First-principles data

Co4Cu3NiP4 (space group I-42m) by PET-OMat-S (machine-learned potential) => bulk modulus K 181 GPa
PtCu2Al (space group F-43m), (110) surface, 8.4 Å film by PBEsol => surface energy per unit area 1.60 J/m^2